HSE06 ΔSCF on r²SCAN geometries gives a hydroxyl's O at interstitial H (charge -1; with two electrons trapped on metals) in amorphous mixed oxide of indium, gallium and zinc in the atomic proportions 4:2:3 (remark: a learned potential made the glass; without the cell's charged background, about 0.2 eV higher per unit of positive charge; most sites may ionize in a larger cell; some sites include a lasting rearrangement of the glass; most sites are probably less stable than at charge +1) an O 1s XPS binding-energy shift from the element's mean in the defect-free film (24-site average) of 1.12 eV, an O 1s binding energy minus its mean over O atoms in the defect-free film, lowest of 24 sites of 0.51 eV, an O 1s chemical shift with respect to the average O 1s binding energy in the defect-free film, highest of 24 sites of 2.09 eV and an O 1s core-level binding energy shift relative to the O average in the defect-free film, averaged over the 6 sites bonded to 2 In and 1 Zn of 1.17 eV.
r²SCAN ΔSCF gives a Sc atom occupying a La lattice site in A-lanthanum(III) oxide (charge 0, atom: O with 1 Sc at 2.02 Å and 3 La at 2.38 Å, 2.0 Å from the defect) (remark: such values missed their lab check) an O 1s XPS chemical shift vs. the equivalent site in the defect-free crystal of 0.43 eV, an O 1s binding energy minus its site-averaged value in the defect-free lattice of 0.56 eV, an initial-state O 1s binding-energy shift with respect to the corresponding site in the pristine crystal of 0.32 eV and a final-state contribution to the O 1s core-level shift relative to the same site in the perfect crystal of 0.11 eV.
r²SCAN ΔSCF on HSE06 geometries predicts that an O atom (bonded to 2 Si at 1.64 to 1.66 Å with an angle of 161°; 2.6 Å from the defect's centre; 2.9 Å into the amorphous SiO2 from the interface) at an O vacancy (charge 0; 2.2 Å into the amorphous SiO2 from the interface) in a stack of SiO$_2$-capped Si$_{0.5}$Ge$_{0.5}$(001) pseudomorphically strained to silicon (remark: atoms' shifts narrowly missed their lab check; one small model of the interface; the alloy is an ordered stand-in) has a change in the same atom's O 1s binding energy on introducing the defect of -0.32 eV.
PBEsol ΔSCF on HSE06 geometries predicts that an O atom (bonded to 2 Si at 1.65 to 1.86 Å, 1 La at 2.46 Å and 1 Hf at 2.58 Å; bonded to the added La; 0.5 Å into the amorphous SiO2 from the interface) at an O vacancy with 2 La in place of Hf and Zr beside it (charge -2; 0.8 Å into the orthorhombic Hf0.5Zr0.5O2 from the interface) in a stack of orthorhombic Hf$_{0.5}$Zr$_{0.5}$O$_2$(100)/amorphous SiO$_2$ stack (remark: atoms' shifts narrowly missed their lab check; one small model of the interface; the alloy is an ordered stand-in) has a change in the same atom's O 1s binding energy on introducing the defect of -1.59 eV, an initial-state term of ΔE$_B$(O 1s) relative to the same atom in the defect-free model of -1.28 eV and a ΔE$_B$^final(O 1s), screening term only, vs. the same atom without the defect of -0.31 eV.
HSE06 ΔSCF on r²SCAN geometries gives C on O's site next to Mg on Hf's site in HfZrO4 (Pc) (polar orthorhombic phase, Hf and Zr in alternate (001) planes, charge -2, on the O site with 2 Hf at 2.04 to 2.14 Å and 1 Zr at 2.17 Å, atom: O with 1 C at 1.53 Å, 1 Mg at 2.03 Å, 1 Zr at 2.10 Å and 1 Hf at 2.73 Å, 1.5 Å from the defect) (remark: such values missed their lab check) an O 1s XPS chemical shift vs. the equivalent site in the defect-free crystal of 0.52 eV and an O 1s binding energy minus its site-averaged value in the defect-free lattice of 0.28 eV.
HSE06 ΔSCF on r²SCAN geometries gives an O atom (neighbours Zn at 1.89 Å (which has 3 O), Zn at 1.98 Å (4 O), Zn at 2.13 Å (4 O), Zn at 2.15 Å (4 O); 1.61 Å from the defect) at an O vacancy (charge +2; the missing O was bonded to 4 Zn; nearest metals Zn at 1.9 Å, Zn at 1.9 Å, Zn at 2.1 Å, Zn at 2.3 Å and Zn at 3.4 Å) in amorphous In-Zn oxide (In:Zn = 1:5) (remark: not checked against measurements; a learned potential made the glass; includes a lasting rearrangement of the glass; without the cell's charged background, about 0.2 eV higher per unit of positive charge) an O 1s BE shift vs. mean O BE of the defect-free film of 0.70 eV.
r²SCAN ΔSCF on HSE06 geometries predicts that an O atom (bonded to 1 O at 1.45 Å, 1 Hf at 2.11 Å and 1 In at 2.17 Å; 4.5 Å from the defect's centre; 0.2 Å into the amorphous In2O3 from the interface) at Al on In's site with added H (charge +3; 4.1 Å into the amorphous In2O3 from the interface) in a stack of amorphous HfO2 on amorphous In2O3 (remark: atoms' shifts narrowly missed their lab check; one small model of the interface; includes a wider rearrangement of the stack) has an O 1s XPS peak shift toward higher binding energy from the average position inside the amorphous In$_2$O$_3$ before the defect is introduced of 2.77 eV.
HSE06 ΔSCF predicts that an added O atom (bonded to 1 H at 0.96 Å and 1 Si at 1.63 Å with an angle of 113°; 1.9 Å into the amorphous SiO2 from the interface) at a Si dangling bond (backed by two O and one Si) with added OH (charge 0; 1.6 Å into the amorphous SiO2 from the interface) in a stack of Si(110) with an overlayer of SiO$_2$ (remark: atoms' shifts narrowly missed their lab check; one small model of the interface) has an O 1s XPS peak shift toward higher binding energy from the average position inside the amorphous SiO$_2$ before the defect is introduced of -0.57 eV.